the RPA on a second structure type (on r2SCAN's orbitals) run on cubic AgAt (silver astatide) (Fm-3m, No. 225), type: zinc blende finished: RPA relative energy of the zinc-blende phase = 8 meV per atom, absolute RPA energy difference from the zinc-blende structure = 8 meV per atom